First-principles data

compound  space group  system  functional  remark  result
aluminum nitride (AlN)  P63mc, hexagonal  ordered alloy with Sc substituting for 1 of 6 Al atoms, wurtzite-type, uncharged Al5ScN6 cell in space group P31m, under pure shear stress along [-12-10] on (10-10), remaining stresses relaxed  PBEsol  not checked against measurements; earlier instabilities weren't tested  theoretical shear strength at the first true-stress peak 12.3 GPa; engineering shear strain γ at the ideal shear strength 21 %; relative change in ideal shear strength τ_max vs. the pure host -26.8 %
Si  Fd-3m  in shear on (111) along [-1-12], other stresses relaxed  RPBE  the same calculation in r2SCAN missed its lab check; in r2SCAN an instability sets in before the peak  theoretical shear strength at the first true-stress peak 11.8 GPa
gallium(III) nitride (GaN)  P63mc, hexagonal  wurtzite-type, shear along [1-100] on (0001) superimposed on a constant 8 GPa hydrostatic pressure, other stresses relaxed, stress and strain excluding the hydrostatic preload  RPBE  not checked against measurements  theoretical shear strength at the first true-stress peak 18.4 GPa; engineering shear strain γ at the ideal shear strength 31.5 %